Simulation summary

Zn4P6N12S (I-43m) (at 300 K) was studied in DFT-r2SCAN, where its lattice thermal conductivity equals 29 W m⁻¹ K⁻¹, its κL at 100 nm grain size equals 7.7 W m⁻¹ K⁻¹ and its lattice contribution to the thermal diffusivity equals 14 mm²/s.

Mg5 Pt1 Y1 (Cmcm) was studied in DFT-r2SCAN, where its Vzz(Pt) equals 10.5 ×10²¹ V/m² and its electric field gradient asymmetry η at the platinum nucleus equals 0.05.

Within r²SCAN with HSE06 band edges, the point defect In_{Al} in ordered In0.5Al0.5N (I-42d) (assuming phase equilibrium with the bulk decomposition products) is found to have a defect formation energy of the +1 charge state for EF at the valence band edge of 0.57 eV and a defect formation energy of the 0 charge state for EF at the valence band edge of 0.35 eV.

Within r²SCAN with HSE06 band edges, the point defect O_{Se} in Bi2 O2 Se3 Sr2 (C2/m) (4i site at (0.37, 0, 0.29), under the growth conditions most favorable for the defect) (remark: further charges may be stable) is found to have a formation energy for EF in the middle of the band gap of 0.69 eV.